Calculated properties

Q: What does PET-OMAD-S (machine-learned potential) give for TiSi (Cmmm) (uniaxially strained by -3% along [001], zero transverse strain) (remark: without LO-TO splitting)?
A: The maximum zone-center phonon frequency (no LO-TO splitting) is 402 1/cm.

Q: What does HSE06@PBE give for Cd2SSe (R3m)?
A: The calculated VBM–CBM gap is 1.52 eV.

Q: What does LDA give for Mo?
A: The elastic tensor component C44 is 112.2 GPa, the Poisson's ratio (Voigt–Reuss–Hill average) is 0.304, the longitudinal sound speed in the polycrystalline material is 6.662 km/s, the shear sound speed (polycrystalline) is 3.537 km/s and the Debye temperature (elastic) is 476.6 K.
Measurements on Mo (Im-3m) find a C44 of 109 GPa (bcc, single crystal, 300 K), a Poisson's ratio of 0.31 (293 K), a longitudinal speed of sound of 6475 m/s (293 K), a transverse speed of sound of 3.569 km/s (cubic, 0 K) and a Debye temperature of 375 K (average value).

Task: estimate the PBE result for fluorite-type CoSi2 (Fm-3m) (+1.5% biaxial strain in the (001) plane) (remark: without LO-TO splitting).
Answer: maximum zone-center phonon frequency (no LO-TO splitting) 341 1/cm

Q: What does PBE give for TlAlPAs (Pmm2) (remark: without LO-TO splitting)?
A: The maximum zone-center phonon frequency (no LO-TO splitting) is 382 1/cm.

Q: What does PBEsol give for AgCrO2 (P2/m)?
A: The mass density is 6.910 g/cm^3, the mean nearest-neighbour (NN) spacing is 2.004 Å, the unit-cell parameter a is 4.974 Å, the unit-cell parameter b is 2.961 Å, the lattice parameter c is 6.447 Å and the β (conventional cell) is 103.8 °.
As measured, AgCrO2 (delafossite type, R-3m) has a density of 6.63 g/cm³.

Task: estimate the AM05 result for Au2Ge (P6_3/mmc) (remark: doubtful: it includes the strain energy of another functional's geometry).
Answer: formation energy from the elements 0.09 eV atom⁻¹

Q: What does PET-MAD-S 1.6 (machine-learned potential) give for In6Se7 (P2_1/m) (remark: without LO-TO splitting)?
A: The maximum zone-center phonon frequency (no LO-TO splitting) is 222 1/cm.